Computed values

When C15 GdFe2 [Fd-3m] is calculated with r2SCAN, the shortest Fe–Fe distance is 2.61 Å and the NN Gd–Fe separation is 3.06 Å. We ran r2SCAN on La₃Ir₂Si₃ [Cmcm, no. 63] and found that its plasma frequency is 2.61 eV, its root mean square (RMS) electron velocity on the Fermi surface is 3.11 ×10⁵ m/s, its ρλ is 25.2 ×10⁻¹⁶ Ω m², its minimum plasma frequency is 1.67 eV, its maximum plasma energy ħω_p is 3.44 eV and its ρλ product along the best axis is 15.9 ×10⁻¹⁶ Ω m². When C₉H₁₀O₃ [P2₁, no. 4] is calculated with r2SCAN+rVV10, the carbon 2p occupation number per atom is 2.7, the centre of gravity of the occupied C 2p states with respect to the top of the valence band is -4.93 eV, the hydrogen 1s occupation number per atom is 0.6, the centre of gravity of the occupied H 1s states with respect to the top of the valence band is -5.57 eV, the oxygen 2p occupation number per atom is 4.4 and the centre of gravity of the occupied O 2p states with respect to the top of the valence band is -4.76 eV. We ran r2SCAN+rVV10 on KUSe₃S [P2₁/m, no. 11] and found that its convex hull distance ΔE_hull is 77 meV atom⁻¹, its cohesion energy is 4.21 eV per atom, its mass density is 5.58 g/cc and its ΔH_f (incl. SOC) is -1.203 eV per atom.